Calculated properties

r2SCAN gives the (101) surface of MgV4O8 [Imm2] a surface formation energy of 1.01 J m⁻².
r2SCAN gives the (100) face of Zr3P [P42/n] a surface formation energy of 1.96 J m⁻².
r2SCAN predicts that the (10-1) surface of CsRh3O6 [C2/m] has a surface formation energy of 0.96 J m⁻².
r2SCAN gives the (100) face of half-Heusler HfIrAs [F-43m] a surface formation energy of 2.03 J m⁻².
r²SCAN+U gives the (001) surface of BaCuSi2O6 [I4/mmm] a surface formation energy of 0.60 J m⁻².
r2SCAN predicts that the (11-22) face of Nb5N6 [P63/mcm] has a surface formation energy of 2.15 J m⁻².
r2SCAN gives the (01-12) face of CsCuTe [R-3] (remark: perhaps lowered by a distortion) a surface formation energy of 0.18 J m⁻².
r2SCAN predicts that the (31-1) face of LaNb3O9 [C2/m] (remark: may be polar) has a surface formation energy of 1.15 J m⁻².
r2SCAN gives the (001) surface of CuAu5In [P21/m] a surface formation energy of 0.83 J m⁻².
r²SCAN+rVV10 gives the (01-12) face of TlCu3O2 [P-3m1] a surface formation energy of 0.45 J m⁻².
r2SCAN gives the (10-11) face of Re3B4 [P63/mmc] a surface formation energy of 2.75 J m⁻².
PBEsol predicts that the (111) face of Ca2Pd6B [Fm-3m] has a surface formation energy of 1.41 J m⁻².
r²SCAN+rVV10 predicts that the (1-11) face of CsAgTe [P-1] has a surface formation energy of 0.34 J m⁻².
r2SCAN predicts that the (412) surface of SrPdSi [P213] has a surface formation energy of 1.13 J m⁻².
r2SCAN gives the (01-12) surface of Ba2SrTeO6 [R-3] a surface formation energy of 1.03 J m⁻².
r2SCAN gives the (131) face of Zr3Pt2CuIn2Sb [Amm2] a surface formation energy of 1.15 J m⁻².
r²SCAN+U predicts that the (010) face of NiAl5O9 [Cc] has a surface formation energy of 2.12 J m⁻².
PBEsol predicts that the (11-24) surface of Sc3Ni7B2 [P63/mmc] (no spin) has a surface formation energy of 2.23 J m⁻².
r2SCAN gives the (100) face of CdIn3GeN5 [P21] a surface formation energy of 1.48 J m⁻².
r2SCAN predicts that the (001) face of BaPtAs2 [Cmcm] has a surface formation energy of 0.63 J m⁻².
r²SCAN+rVV10 predicts that the (001) surface of CsCaAs [P4/nmm] has a surface formation energy of 0.22 J m⁻².
r²SCAN+rVV10 predicts that the (010) surface of Cs5RbPtTe2 [Pnma] has a surface formation energy of 0.30 J m⁻².
r2SCAN gives the (010) face of Sr4Zr2TiO8Se2 [Pc] a surface formation energy of 0.80 J m⁻².
r²SCAN+rVV10 predicts that the (01-12) face of YCdAsSe [P3m1] has a surface formation energy of 0.64 J m⁻².